Calculated properties

crystal	symmetry	system	functional	computed bandgap energy [eV]
CaRhAsF	P4/nmm	(100) surface, 10.0 Å film	r²SCAN+D3(BJ)	0.00
TiTaMo$_2$	Cmcm, #63	(001) slab, 9.0 Å film	PBEsol	0.00